Within r²SCAN+rVV10, an unsupported (100) nanosheet comprising 5 cationic layers of antipolar Pbca-Hf₀.₅Zr₀.₅O₂ (10.0 x 5.2 x 5.1 Å reference cell for hkl, interleaved Hf and Zr planes, uncovered surfaces) (remark: not checked against measurements; it may have no barrier to the lower form; only metastable) is found to have a surface energy (mean of both faces) of 2.3 J/m², an energy relative to the bulk monoclinic (P21/c) phase of 789.1 meV per cation, an energy above the lowest structure found for this film of 151 meV per cation and a magnitude of the difference between its faces' vacuum levels of 0.30 eV.